Calculated properties

## Pb2SbAsO4I2 [Amm2]
HSE06 results
remark: doubtful: it includes the strain energy of another functional's geometry
ΔE_mix vs. Cmcm PbSbO2I and Cmcm PbAsO2I: 6.372 meV/atom